First-principles data

With r2SCAN, we obtain for an O atom (bonded to 2 In and 1 Ga; 2.99 Å from the defect) at interstitial H (charge -1; as a hydroxyl; nearest metals Ga at 2.3 Å, In at 2.6 Å, Zn at 3.0 Å, Ga at 3.1 Å and In at 3.1 Å) in underdense amorphous InGaZnO4 of density 4.75 g/cm³ (remark: such values missed their lab check; a learned potential made the glass; metals trap two of the electrons, and in HSE06 such forms are almost never as stable as charge +1) a quadrupole coupling C_Q of ¹⁷O of 5.17 MHz and a field-gradient asymmetry η of 0.65.